Computed values

| Compound | Symmetry | Case | Functional | Result | observed |
|---|---|---|---|---|---|
| B1 rubidium chloride | - | - | G0W0+BSE | lowest direct exciton binding energy 1.093 eV; excitation energy of the lowest-lying bright excitonic state 6.921 eV; index of refraction at 589 nm (excitons included) 1.573 | refractive index = 1.487 (at 750 nm) |
| ZnSiN2 (zinc silicon nitride) | R-3m, rhombohedral | - | HSE06@PBE | computed energy gap 3.64 eV | - |
| Mg5TiSn2 | C222, orthorhombic | lattice fixed to that of Mg5TiAl2 | DFT (PBEsol) | computed energy gap 0.00 eV | - |
| Sn2ZrF8 | C2/m, monoclinic | - | rVV10 | min. optical phonon freq. at Γ (imag. as negative) 61.81 cm^-1 | - |
| LaHfNbO6 | P-31c, trigonal | under biaxial strain of +1% in the (0001) plane | r2SCAN meta-GGA | computed direct gap Eg,dir 4.251 eV | - |
| Zr2PtSe3STe2 | Cm, monoclinic | - | r2SCAN+D3(BJ) | density 6.581 g/cm³; mean nearest-neighbor separation 2.587 Å; length of lattice vector a 19.02 Å; length of lattice vector b 3.811 Å; c-axis length 6.281 Å; conventional-cell β 91.83 deg | - |
| Cu6SnWSe8 | F-43m, cubic | - | r2SCAN meta-GGA | me* 0.10 m_0 | - |
| SrAl2S4 (strontium thioaluminate) | I422, tetragonal | under biaxial strain of +1.6% in the (110) plane | HSE06 hybrid DFT | computed energy gap 4.87 eV | - |